K2SrBe2F8 in No. 166 by r²SCAN -> shear modulus 22 GPa, Young's modulus 59 GPa
Ge3Te2Se in No. 8 by HSE -> computed band gap 0.73 eV
Au2MoO4 in I41/amd by GGA-PBE -> volume 92.1 Å³ per atom
La2Ru2I in No. 187 by r2SCAN+rVV10 -> computed band gap 0.00 eV
Ca2SeS in No. 166 by HSE -> computed least direct gap 3.95 eV
BaCuF4 in No. 63 by HSE -> largest atomic moment 0.81 μB, magnetisation 0.00 T, lead of parallel spins over the best other order -27 meV per magnetic atom
CrGeO3 in No. 14 by r2SCAN+U -> density 5.91 g/cm³
RbFeO2 in No. 227 by r²SCAN -> energy of formation -1.71 eV per atom
PaNiGa in No. 189 by r²SCAN -> computed band gap 0.00 eV
CsAgCl2 in No. 166 by r²SCAN -> energy of formation -1.40 eV per atom
NaSbBr6 in No. 84 by r2SCAN+rVV10 -> net moment 0.00 μB per atom
NiMoF6 in No. 148 by GGA-PBE -> density 4.08 g/cm³, energy above competing phases 49 meV/atom, cohesive energy 4.42 eV/atom